Simulation summary

Task: estimate the r2SCAN+rVV10 result for Ca3CuZr2N4 (R3m, rhombohedral).
Answer: energy above competing phases 115 meV/atom and states at Fermi level 0.23 per eV per atom

Task: estimate the r²SCAN result for K3AgCl4 (Pmm2).
Answer: magnetic moment 0.00 μB per atom

Task: estimate the r2SCAN+rVV10 result for BaCdSbP (I4/mmm, tetragonal).
Answer: density 5.95 g/cm³, energy above competing phases 34 meV/atom, cohesive energy 3.26 eV/atom and states at Fermi level 0.08 per eV per atom

Q: What does r2SCAN+rVV10 give for Cd2WS4Cl2 (C222, orthorhombic)?
A: The formation energy is -0.76 eV per atom.

Task: estimate the r²SCAN result for CeCoPt4Si (P4/mmm, tetragonal).
Answer: volume 16.2 Å³ per atom

Q: What does HSE06 give for (HF)(ClF) (Cmc2_1, orthorhombic)?
A: The theoretical band gap is 4.70 eV.

Task: estimate the DD-r2SCANH with spin-orbit coupling result for BaHgO2 (R-3m, rhombohedral).
Answer: excess of the least direct gap over the band gap by DD-r2SCANH 0.00 eV

Q: What does r2SCAN+rVV10 give for Pb3HfSiS7 (P63) (temperature: 300)?
A: The lattice thermal conductivity in its best direction at 300 K by the Boltzmann equation in r2SCAN is 1.10 W/(m K), the mean lattice thermal conductivity with one isotope of each element at 300 K by the Boltzmann equation in r2SCAN is 0.69 W/(m K), the share of the heat-carrying phonons' scattering that is by four-phonon collisions at 300 K by the Boltzmann equation in r2SCAN is 19 %, the free path beyond which half of the heat is carried at 300 K by the Boltzmann equation in r2SCAN is 6.2 nm, the lattice thermal conductivity along a at 300 K by the Boltzmann equation in r2SCAN is 0.45 W/(m K) and the lattice thermal conductivity along b at 300 K by the Boltzmann equation in r2SCAN is 0.45 W/(m K).